r2SCAN predicts that Zr2S3O [Pmc2_1] has a cell volume per atom of 16.0 A^3/atom. HSE06 gives a two-dimensional structure of ordered PdTe0.5Se1.5 (remark: doubtful: the step to a band edge, which was taken from another method's bands, may not hold here) an E_vac − E_CBM of 3.86 eV. PBEsol gives Cu incorporated on the Ni sublattice (CuNi) in rammelsbergite (NiAs2) [Pnnm] (1 in 8) a unit-cell edge length a of 4.673 Å, a unit cell dimension b of 5.773 Å, a c-axis length of 3.600 Å, a mean dopant-site bond length (CN = 6) of 2.425 Å and a volume change per atom of 1.237 %. PBE predicts that a neutral Ga vacancy in YIn2GaN4 [Cm] (32-atom cell) has a calculated max. energy gap near EF of 0.443 eV and a calculated energy of the lowest unoccupied state relative to the highest occupied state of 0.000 eV. PBE predicts that the (11-20) surface of SnSiGe2 [R3m] (6.3 Å film, hydrogen-capped) has a centre-to-centre vertical distance between the film's highest and lowest atoms other than hydrogen of 4.325 Å and a minimum interatomic distance excluding H atoms of 2.418 Å. AM05 gives wurtzite AlP [P63mc] a calculated lowest direct band-gap energy E_dir of 2.331 eV. When AlP (F-43m) is measured, the smallest direct gap is 3.6 eV (298 K, at zone centre). LDA predicts that a two-dimensional structure of SnHfO3 [R-3] (1 layer) (remark: doubtful: it includes the strain energy of another functional's geometry) has a ΔHf of -2.82 eV/atom. LAK gives a neutral Mg-on-Cd antisite defect (MgCd) in ordered Mg0.5Cd0.5F2 [P4/mmm] (24-atom cell, from the pure elements) (remark: doubtful: it includes the strain energy of another functional's geometry) an energy of formation of -3.27 eV. r2SCAN+D3(BJ) predicts that Te incorporated on the As sublattice (TeAs) (next to 3 Al and 1 Ga) in Ga2Al2PAs3 [P3m1] (16.7% Te) (remark: doubtful: the moment doesn't fit the electron count, so bands are partly filled on this k-mesh) has a net spin magnetisation per cell of 0.684 μ_B and a largest atomic spin magnetic moment of 0.157 μ_B. PBE+D3(BJ) gives Bi incorporated on the Se sublattice (BiSe) (site 2 of 2) in epsilon-InSe [P-6m2] (1 in 16) (remark: doubtful) a net spin magnetisation per cell of 0.307 μ_B and a largest atomic spin magnetic moment of 0.019 μ_B. PBEsol gives La2Sc8AlInN12 [C2/m] an effective mass of electrons of 0.36 m₀. RPBE gives the (001) surface of Ag2CO3 [P21/m] (10.0 Å film) a calculated lowest direct band-gap energy E_dir of 1.254 eV. PBE gives the (100) surface of Fe3Ni2 [C2/m] (11.6 Å film) a DOS near EF (about ±0.2 eV) of 1.048 states/eV per atom, a near-EF spin polarization of -67.85 % and a largest atomic spin magnetic moment of 2.705 μ_B. r2SCAN+D3(BJ) gives In5Ga3Al2Sb10 [Pm] (remark: doubtful: it includes the strain energy of another functional's geometry) an alloy formation enthalpy from the Cm parent compounds Ga4AlSb5 and In4AlSb5 of 9.705 meV per atom. PBEsol predicts that the (100) surface of Al5P3As2 [Imm2] (5.9 Å film) has an average nearest-neighbor distance of 2.363 Å, a height difference between the highest and lowest nuclei in the film of 4.485 Å and a minimum interatomic distance of 2.324 Å. revTPSS gives a neutral Mg-on-Sn antisite defect (MgSn) in MgCu4Sn [F-43m] (24-atom cell, from the pure elements) (remark: doubtful: it includes the strain energy of another functional's geometry) an energy of formation of 0.54 eV.